Calculated properties

[r2SCAN+rVV10] Ba3SrI8 (No. 139): computed direct band gap with SOC = 3.49 eV
[r2SCAN+rVV10] Hg2IBr (No. 107): computed direct band gap with SOC = 2.40 eV
[r2SCAN+rVV10] Ca2AuP (No. 160): computed direct band gap with SOC = 0.60 eV
[r2SCAN+rVV10] KLiSr2I6 (No. 146): computed direct band gap with SOC = 4.40 eV
[r2SCAN+rVV10] TlZnScCl6 (No. 163): computed direct band gap with SOC = 3.43 eV
[r2SCAN+rVV10] BaAgBiCl6 (No. 163): computed direct band gap with SOC = 2.54 eV
[r2SCAN+rVV10] C16H12HgN6O4 (No. 2): computed direct band gap with SOC = 2.47 eV
[r2SCAN] Nb2CoIrGe2 (No. 6): computed direct band gap with SOC = 0.91 eV
[r2SCAN+rVV10] Rb2Ag2BaI6 (C2/m): computed direct band gap with SOC = 2.92 eV
[r2SCAN+rVV10] CsPbNbS4 (No. 11): computed direct band gap with SOC = 2.45 eV
[r2SCAN] TlBrO4 (No. 62): computed direct band gap with SOC = 3.89 eV
[r2SCAN] K2TlVO4 (Pmmn): computed direct band gap with SOC = 3.66 eV
[r2SCAN+rVV10] SrSn2Se3 (Immm): computed direct band gap with SOC = 0.73 eV
[r2SCAN+rVV10] RaSrS2 (No. 166): computed direct band gap with SOC = 2.80 eV
[r2SCAN+rVV10] Ca4Sb2O (No. 11): computed direct band gap with SOC = 0.82 eV
[r2SCAN+rVV10] TaP4S4Cl5 (No. 2): computed direct band gap with SOC = 1.80 eV